Computed values

According to DFT-r2SCAN, a freestanding 0.73 nm (111) film of cubic Mo (No. 229) (8 atomic planes, ordered array of 5.8 N adatoms per nm² on the upper surface) has an electronic density of states D(EF) per atom of the conducting material of 0.557 states/(eV atom).
At the r2SCAN+rVV10 level, the reaction Si-H* + SiH3Cl → Si-SiH3* + HCl on Si(100)-(2×1), with one H on each dimer atom (1.18 nm² cell) shows a length of the new Si-Si bond in the product of 2.34 Å.
At the PBE0-D3(BJ) level, the gas-phase reaction CH3N(CH3)CHCHN(CH3)CH3 → CH3N(CH3)CCH + HN(CH3)2 (remark: not checked against measurements) shows an enthalpy change for the reaction at 298 K of 174.9 kJ/mol and a reaction entropy change, ΔSr, at 298 K and 1 bar of 195 J/(mol K).
At the PBE0-D3(BJ)/SMD//B3LYP-D4 level, the aqueous cleavage of the Si-Ge bond of Si(OSiH3)2(GeH3)-GeH3 (a cluster model of SiGe under its native oxide) by F⁻ (plus 3 explicit H2O, etchant conc. 1 M, proceeding associatively) (remark: this method missed its lab check) shows a Gibbs free energy of association of the separated reactants into the reactant complex at 25 °C of 42.6 kJ/mol, a Gibbs free energy of the first intermediate (adduct) relative to the separated reactants at 25 °C of 36.4 kJ/mol, a ΔG_TS2 relative to the free reactants (Si-Ge breaking, T = 25 °C) of 47.6 kJ/mol, a ΔG of the second intermediate vs. separated reactants (bond broken, new group bound to the center, 25 °C) of 28.4 kJ/mol, a Gibbs energy at 25 °C of the third reaction intermediate (bond broken, new group bonded to the center) minus that of the separated reactants of 49.3 kJ/mol and a ΔG(separated reactants → product complex) at 25 °C of -45.8 kJ/mol.
At the r2SCAN ΔSCF on HSE06 geometries level, a Si atom (bonded to 4 O at 1.58 to 1.71 Å; 2.6 Å from the defect's centre; 0.1 Å into the amorphous Al2O3 from the interface) at an O vacancy (charge +2; 0.5 Å into the amorphous SiO2 from the interface) in a stack of non-crystalline Al2O3 layer over a non-crystalline SiO2 underlayer (remark: atoms' shifts narrowly missed their lab check; one small model of the interface; the frozen core made Si's shifts 12% too large in test molecules; includes this model's interface dipole) shows a Si 2p CLS vs. mean BE inside defect-free a-SiO2 of 1.70 eV.
At the DFT-r2SCAN level, an O atom (bonded to 4 In and 1 Ga; to 3 In and 1 Ga without the defect; 3.34 Å from the defect) at interstitial H (charge -1; as a hydroxyl; nearest metals Ga at 2.5 Å, In at 2.7 Å, In at 3.0 Å, In at 3.0 Å and In at 3.3 Å) in amorphous In-Ga-Zn-O (In:Ga:Zn = 3:1:1) (remark: not checked against measurements; a learned potential made the glass; it may ionize in a larger cell; metals trap two of the electrons, and in HSE06 such forms are almost never as stable as charge +1; includes a lasting rearrangement of the glass; without the cell's charged background, about 0.2 eV higher per unit of positive charge; with the core hole its sign may differ) shows an O 1s XPS binding energy shift (initial-state approximation) referenced to the mean of all O sites in the defect-free film of -0.14 eV and a ΔEB(O 1s, initial state) with respect to the same site in the defect-free cell of -0.13 eV.
According to r2SCAN + harmonic transition-state theory, an O₂Si≡Si• centre near the SiO2/Si(111) interface (1.4 Å into the amorphous SiO2 from interface 1, total charge +1, reaction: Si-H + H on an anion → bare Si + H2) (remark: one path at one site in one model; only H's modes are counted; no tunnelling; the same calculation in HSE06 missed its lab check) has a ratio of reverse rate constants for H and D, kr(H)/kr(D), at 125 °C of 2.4 and a ratio of reverse rate constants for H and D, kr(H)/kr(D), at 400 °C of 2.1.
According to PBE0-D3(BJ), gaseous [Ag(OMe)]2 has a magnitude of the dipole moment of 0.00 D, an energy of the highest-lying occupied molecular orbital of -6.17 eV, a calculated energy difference between the LUMO and the HOMO of 3.96 eV, a ZPE correction to the electronic energy of 214.6 kJ/mol, a S⦵(298 K) of 426 J/(mol K) and a harmonic wavenumber of the most intense infrared absorption of 1117 cm^-1.
At the r2SCAN+rVV10 level, ZrO2 (polar orthorhombic Pca2₁) doped with Yb on 6.25% of the cation sublattice and charge-balanced by vacancies on 1.56% of O sites (unstressed, a single quasi-random Zr30Yb2O63 supercell, uniform P reversal in which polar and spacer layers trade places) (remark: this method missed its lab check; real films switch at far lower fields) shows a theoretical intrinsic coercivity from the steepest slope of the polarization-reversal path, forward of 7.4 MV/cm and an Ec,int from the path's maximum slope, backward direction of 6.3 MV/cm.
According to HSE06-D3(BJ)//r2SCAN+rVV10, the ligand transfer O* + SiF4 → O-SiF3* + F*, which hands F to a top Mo atom (originally bonded to 6 O) on clean α-MoO3(010) (1.29 nm² surface cell) (remark: not checked against measurements; a lower path may exist; the slab may be too thin) has an activation energy from the adsorbed state of 1.41 eV, a transition-state energy relative to the separated reactants of 1.16 eV, a reverse barrier of 0.40 eV and an overall energy barrier (largest energy rise from any state to any later state) of 1.41 eV.
At the B3LYP-D4/C-PCM level, the second transition state in the aqueous cleavage of the Si-N bond of Si(NH2)2(OH)-NHSiH3 (a cluster model of silicon nitride) by HF with H3O⁺ (3 further explicit waters, etchant at 1 mol/L, its parts already together, associative path; at this point: 2 H transfers) shows a distance between the central Si and the leaving N of 1.724 Å and an absolute value of the imaginary frequency of 408 cm^-1.
At the rev-vdW-DF2 level, the band of the umbrella of CH3 bonded to N (2 modes per cell) at the reacting site after the step O-H* + SiMe2(NMe2)2 → O-SiMe2(NMe2)* + HNMe2 on surface-hydroxylated α-Al2O3(0001) with bridge-bonded OH at an areal density of 15.3 nm⁻² (cell area 1.4 nm²) (remark: not checked against measurements; the product may have lower forms) shows a surface-normal component of the infrared intensity per cell of 0.4 km/mol.